Computed values

tetragonal GeSi2 (No. 141), +2.4% isotropic strain within the (001) plane | LDA | average volume per atom: 21 Å^3/atom
CuInSiGeO6 (R3) | r2SCAN | density of states within about 0.4 eV of the Fermi energy: 0.594 states/eV per atom | frequency of the highest optical mode at Γ in the computed cell: 769.4 cm-1 | mixing energy relative to CuInGe2O6 and CuInSi2O6 in the R3 structure: 5.592 meV/atom
In2Ga2AsP2Sb (P2) | PBEsol | average volume per atom: 25 Å^3/atom
tetragonal Sr2SbBr (No. 141) | HSE06 | average volume per atom: 37 Å^3/atom
Gd2Si2O7 (C2/m), +0.75% biaxial strain in the (100) plane | HSE06 | calculated E_g: 6.3 eV
Hf6Te3Se (Amm2) | HSE12s (remark: doubtful: it includes the strain energy of another functional's geometry) | mixing energy relative to Hf3Te2 and Hf3Se2 in the I4/mmm structure: 7.829 meV/atom
monoclinic Sn3Ge3S3TeSe2 (No. 8) | r2SCAN (remark: doubtful) | effective mass of electrons: 0.22 m_e
rhombohedral PbSn (No. 166), uniaxial strain ε = -3% along [1-100] | r2SCAN (remark: without LO-TO splitting) | ω_max(Γ): 163 cm-1
CuY2ScN (P4/mmm) | PET-OMAD-S (machine-learned potential) (remark: without LO-TO splitting) | ω_max(Γ): 491 cm-1
orthorhombic Sn3Pb2Si3 (No. 38) | PBEsol | density of states within about 0.2 eV of the Fermi energy: 0.157 states/eV per atom
orthorhombic HfTi2Ga (No. 47) | AM05 | density of states within about 0.2 eV of the Fermi energy: 1.199 states/eV per atom | average electron speed at the Fermi level: 2.593 10⁵ m/s
tetragonal CdAg2ZrS4 (No. 82) | PET-OMat-S (machine-learned potential) | shear modulus (VRH average): 10.04 GPa | aggregate Young's modulus Y (VRH): 28.30 GPa | elastic constant C11: 60.45 GPa | elastic constant C12: 47.12 GPa | elastic constant C13: 47.82 GPa | elastic constant C33: 59.95 GPa
Cu2In3 (P-3m1), on the lattice of Pd2In3 | r2SCAN | ⟨d_NN⟩: 2.757 Å | mean distance d_avg of the 11 nearest atoms from the Cu site: 2.895 Å
chalcopyrite-type ZnSnP2 | HSE06 | average volume per atom: 23 Å^3/atom
alpha-BaHfP2O8, uniaxial strain ε = +1.5% along [001] | optB88-vdW | calculated E_g: 5.0 eV
tetragonal ScHfCu4 (No. 123) | SOGGA | ΔH_f: -0.2 eV atom⁻¹